Simulation summary

## amorphous GeS2 network, reaction Ge-S + HCl → Ge-Cl + H-S of one molecule with one Ge-S bond, a single typical 2.21 Å bond between the attacked Ge (bound to 4 S) and the leaving S (bound to 2 Ge, bond angle 98°)
r²SCAN+rVV10 results
remark: a learned potential made the glass; other bonds change too
zero-point contribution to the energy of reaction (referenced to the isolated molecule and pristine glass): 0.06 eV

## W(110) with a half-monolayer (2×1) array of O adatoms in 3-fold hollow positions, reaction WF6 → WF5* + F* (dissociative adsorption), 1.13 nm² supercell
r²SCAN+rVV10 results
remark: a structure isn't fully relaxed
ZPE correction to the reaction energy, separated reactants → product: -0.01 eV

## otherwise clean InAs(111)B-2×2, reaction C2H5* → H* + C2H4(g) (β-hydride elimination; the group's β H atom goes to a surface As atom that is bonded to its site) at two atoms of one trimer (As-C2H5 and bare As), 1.92 nm² supercell
r²SCAN+rVV10 results
remark: other bonds change too; the surface rearranged as it relaxed
zero-point energy correction to the reaction energy to the separated products: -0.18 eV

## Si(100)-2×1 with the dangling bond of every dimer atom saturated by one Cl, etch step (*Si)2(*SiCl)SiCl + ClF(g) → (*Si)2SiClF + *SiCl2 (ClF breaking the Si-Si dimer bond), cell area 1.18 nm²
r²SCAN+rVV10 results
remark: the molecule's second half may instead land elsewhere or escape
zero-point energy correction to the reaction energy relative to the separated reactants: 0.07 eV

## Si0.5Ge0.5(100)-(2×1), with one Cl on each dimer atom, etch step (*Si)SiCl3 → *SiCl + SiCl2(g) (SiCl2 leaving; once the site has reacted with 2 HCl), at the Si that starts bonded to Cl at 2.04, Cl at 2.04, Cl at 2.04 and Si at 2.38 Å, whose 2.04 Å bond breaks, whose 2.38 Å bond breaks, 1.22 nm² cell
r²SCAN+rVV10 results
remark: includes the strain of a crowded layer; may include the relief of strain in an etched pit; one random arrangement of the alloy
zero-point correction to the reaction energy to the separated products: -0.06 eV

## α-cristobalite SiO2(101) with 4.9 single silanols per nm², reaction O-Sb(NMe2)2* + H → O-Sb(NMe2)* + HNMe2 (ligand's removal by a hydrogen atom; following O-H* + Sb(NMe2)3 → O-Sb(NMe2)2* + HNMe2; the grafted Sb is bonded to one O of the surface), 1.63 nm² cell
r²SCAN+rVV10 results
difference in zero-point energy between the separated products and the separated reactants (products minus reactants): 0.28 eV

## amorphous Al3O3N network, reaction Al-O + H2 → Al-H + H-O of one molecule with one Al-O bond, for cleavage of one 1.9 Å bond selected for a low transition-state energy, where the attacked Al has 5 O neighbors and the departing O has 3 Al neighbors, with angles of 122° and 145° to the bond at that O
r²SCAN+rVV10 results
remark: a learned potential made the glass; the molecule falls apart with no barrier
zero-point contribution to the energy of reaction (referenced to the isolated molecule and pristine glass): 0.27 eV